{"formula": "oxidative addition Ru(CH₂CHCH₂)₂(g) + NH₃(g) → RuH(CH₂CHCH₂)₂(NH₂)(g)", "xc": "ωB97X-D3(BJ)", "q(Ru) (Hirshfeld, product) [e]": 0.43}